DFT results

We ran LDA on tetragonal Mn3AgAs (space group P-4m2) and found that its atomic volume is 17 Å^3/atom.

When orthorhombic Co4HfNbSi4 (space group Cmmm) (under uniaxial strain of +1.6% in the [100] direction) is calculated with r²SCAN, the cell parameter a is 5.244 Å, the lattice parameter b is 9.569 Å, the lattice parameter c is 5.153 Å, the density is 7.955 g/cc, the average nearest-neighbor distance is 2.335 Å and the shortest Si–neighbor distance in the first coordination shell is 2.211 Å.